Calculations on Cl<sub>2</sub>Li<sub>2</sub>N (space group I4/mmm) with DD-r²SCANH yield a DD-r²SCANH direct–fundamental gap difference E<sub>g</sub>,dir − E<sub>g</sub> of 0.06 eV.